## Sn3PS4Cl3 [R3, rhombohedral]
r²SCAN+rVV10 shifted to the HSE06 gap results
refractive index at 589 nm (E ⊥ c): 2.34
refractive index n_c at 589 nm: 2.64

## silver iodide [P63mc, hexagonal]
r²SCAN+rVV10 shifted to the HSE06 gap results
refractive index at 589 nm (E ⊥ c): 2.32
refractive index n_c at 589 nm: 2.50
lab value: AgI (hexagonal, P63mc): refractive index = 2.21 (at 589 nm, in the basal plane, 298 K); AgI (phase not stated): refractive index = 2.115 (at 1318 nm, along c)

## SrCePuN3 [P21/m]
r²SCAN shifted to the HSE06 gap results
refractive index n for 589 nm light polarised at 32° to the c axis: 2.42
refractive index along the b axis at 589 nm: 2.73
index of refraction at 20° to the a-axis for a wavelength of 589 nm: 2.96

## Ag3Dy2CsTe5 [Cmcm, orthorhombic]
r²SCAN+rVV10 shifted to the HSE06 gap results
a-axis refractive index at 589 nm: 3.51
refractive index along the b axis at 589 nm: 3.41
refractive index n_c at 589 nm: 3.63

## Bi2Ba2Se5 [P-3m1, trigonal]
r²SCAN shifted to the HSE06 gap + spin-orbit coupling results
refractive index at 589 nm (E ⊥ c): 3.83
refractive index n_c at 589 nm: 3.62

## C28H34 [P-1, triclinic]
r²SCAN+rVV10 shifted to the HSE06 gap results
refractive index n for 589 nm light polarised at 35° to the c axis: 1.58
refractive index n at 25° from [010] (λ = 589 nm): 1.82
index of refraction at 54° to the a-axis for a wavelength of 589 nm: 2.06

## V2BiYO8 [I-4m2, tetragonal]
r²SCAN shifted to the HSE06 gap results
refractive index at 589 nm (E ⊥ c): 2.16
refractive index n_c at 589 nm: 2.38

## Bi2PdZrO6 [C2]
r²SCAN shifted to the HSE06 gap results
refractive index along the b axis at 589 nm: 2.56
refractive index n for 589 nm light polarised at 11° to the c axis: 2.62
index of refraction at 31° to the a-axis for a wavelength of 589 nm: 2.65

## sodium europium molybdate [I-4, tetragonal]
r²SCAN shifted to the HSE06 gap results
refractive index at 589 nm (E ⊥ c): 2.11
refractive index n_c at 589 nm: 2.05

## WMgSr2N4 [Pmmn, orthorhombic]
r²SCAN shifted to the HSE06 gap results
a-axis refractive index at 589 nm: 2.34
refractive index along the b axis at 589 nm: 2.40
refractive index n_c at 589 nm: 2.35

## PuRbF5 [C2/c, monoclinic]
r²SCAN shifted to the HSE06 gap results
refractive index n for 589 nm light polarised at 9° to the c axis: 1.38
refractive index along the b axis at 589 nm: 1.41
principal refractive index at 589 nm (axis close to the bc-plane normal): 1.43

## C15H17ClCuN2O2 [P-1, triclinic]
r²SCAN+rVV10 shifted to the HSE06 gap results
index of refraction at 24° to the a-axis for a wavelength of 589 nm: 1.58
refractive index n at 37° from [010] (λ = 589 nm): 1.91
refractive index n for 589 nm light polarised at 29° to the c axis: 2.03

## Bi2AlLi3 [Ibam, orthorhombic]
r²SCAN shifted to the HSE06 gap results
a-axis refractive index at 589 nm: 3.95
refractive index along the b axis at 589 nm: 4.50
refractive index n_c at 589 nm: 4.66

## LaNaCsF5 [C2/c, monoclinic]
r²SCAN shifted to the HSE06 gap results
refractive index n for 589 nm light polarised at 11° to the c axis: 1.40
refractive index along the b axis at 589 nm: 1.42
index of refraction at 34° to the a-axis for a wavelength of 589 nm: 1.42

## GaAuS2 [R-3m, rhombohedral]
r²SCAN shifted to the HSE06 gap results
refractive index at 589 nm (E ⊥ c): 2.94
refractive index n_c at 589 nm: 3.20

## SmPr2K3Se6 [C2/m, monoclinic]
r²SCAN+rVV10 shifted to the HSE06 gap results
refractive index at 589 nm normal to the ab plane: 2.33
refractive index along the b axis at 589 nm: 2.52
a-axis refractive index at 589 nm: 2.52

## InAg2NaCl6 [R3, rhombohedral]
r²SCAN+rVV10 shifted to the HSE06 gap results
refractive index at 589 nm (E ⊥ c): 1.89
refractive index n_c at 589 nm: 1.86

## HoLi2IO6 [R-3, rhombohedral]
r²SCAN shifted to the HSE06 gap results
refractive index at 589 nm (E ⊥ c): 1.83
refractive index n_c at 589 nm: 1.85

## Ho3Na3TeS8 [R-3m, rhombohedral]
r²SCAN shifted to the HSE06 gap results
refractive index at 589 nm (E ⊥ c): 2.95
refractive index n_c at 589 nm: 2.52

## Cs2GeO3 [P21/c]
r²SCAN shifted to the HSE06 gap results
refractive index along the b axis at 589 nm: 1.69
refractive index n for 589 nm light polarised at 33° to the c axis: 1.69
index of refraction at 15° to the a-axis for a wavelength of 589 nm: 1.71

## RuPbLi2Cl8 [P-1, triclinic]
r²SCAN+rVV10 shifted to the HSE06 gap results
refractive index n for 589 nm light polarised at 7° to the c axis: 1.73
refractive index n at 19° from [010] (λ = 589 nm): 1.97
index of refraction at 20° to the a-axis for a wavelength of 589 nm: 2.39

## Ac3CeCs4S8 [R-3m, rhombohedral]
r²SCAN+rVV10 shifted to the HSE06 gap results
refractive index at 589 nm (E ⊥ c): 2.01
refractive index n_c at 589 nm: 1.95

## C12H19NO6 [P21]
r²SCAN+rVV10 shifted to the HSE06 gap results
refractive index n for 589 nm light polarised at 28° to the c axis: 1.61
refractive index along the b axis at 589 nm: 1.65
index of refraction at 50° to the a-axis for a wavelength of 589 nm: 1.66

## CrAgCaF6 [P-31c, trigonal]
r²SCAN+U shifted to the HSE06 gap results
refractive index at 589 nm (E ⊥ c): 1.56
refractive index n_c at 589 nm: 1.53

## PaSr3Na2S6 [C2/m, monoclinic]
r²SCAN+rVV10 shifted to the HSE06 gap results
refractive index along the b axis at 589 nm: 2.16
principal refractive index at 589 nm (axis close to the bc-plane normal): 2.16
refractive index n for 589 nm light polarised at 3° to the c axis: 2.21

## ScCu3Ba2O6 [P4/mmm, tetragonal]
r²SCAN shifted to the HSE06 gap results
refractive index at 589 nm (E ⊥ c): 2.47
refractive index n_c at 589 nm: 2.02

## ZrCrF6 [I4/mmm, tetragonal]
r²SCAN+U shifted to the HSE06 gap results
refractive index at 589 nm (E ⊥ c): 1.44
refractive index n_c at 589 nm: 1.45

## C14H40Si6 [P-1, triclinic]
r²SCAN+rVV10 shifted to the HSE06 gap results
index of refraction at 31° to the a-axis for a wavelength of 589 nm: 1.66
refractive index n for 589 nm light polarised at 35° to the c axis: 1.67
refractive index n for 589 nm light polarised at 56° to the c axis: 1.67

## Cu2TeCl6 [R-3, rhombohedral]
r²SCAN shifted to the HSE06 gap + spin-orbit coupling results
refractive index at 589 nm (E ⊥ c): 2.87
refractive index n_c at 589 nm: 2.42

## K2PrErS4 [P2/m]
r²SCAN+rVV10 shifted to the HSE06 gap results
refractive index at 589 nm normal to the ab plane: 2.18
refractive index along the b axis at 589 nm: 2.32
a-axis refractive index at 589 nm: 2.33

## SnO [Pmn21]
r²SCAN+rVV10 shifted to the HSE06 gap results
a-axis refractive index at 589 nm: 3.02
refractive index along the b axis at 589 nm: 2.58
refractive index n_c at 589 nm: 2.58
lab value: SnO (P4/nmm): refractive index = 2.78 (at 589 nm)

## ZnAgNaCl4 [Imma, orthorhombic]
r²SCAN shifted to the HSE06 gap results
a-axis refractive index at 589 nm: 1.79
refractive index along the b axis at 589 nm: 1.81
refractive index n_c at 589 nm: 1.80